- tetragonal CaAgAl6 [#123], neutral aluminum-on-calcium antisite, 32-atom supercell, referenced to the pure elements: r2SCAN-L (remark: doubtful: it includes the strain energy of another functional's geometry) ΔEf 2.8 eV